HSE06 hybrid DFT gives Au substituting for Ge in β-Ge3N4 (P63/m) (1 in 18) a theoretical largest E_g near the Fermi energy of 1.342 eV, a theoretical energy separation between the highest filled and lowest empty states of 1.342 eV, a net magnetic moment of the simulation cell (spin only) of 1 μ_B and a maximum local spin moment of 0.359 μ_B.
HSE06 hybrid DFT gives neutral Ga on the Al site (Ga_Al) (site 3 of 7) in GaAl7As4Sb4 (No. 160) (supercell size: 48 atoms) a theoretical largest E_g near the Fermi energy of 1.122 eV and a theoretical energy separation between the highest filled and lowest empty states of 1.122 eV.